First-principles data

According to LAK on r2SCAN geometries, an O atom (bonded to 2 Ga and 1 Zn at 1.77 to 1.95 Å) in a-InGaZnO (In:Ga:Zn = 1:4:1) (defect-free, quenched sample 6) (remark: such values missed their lab check; a learned potential made the glass) has a ¹⁷O C_Q of 3.70 MHz.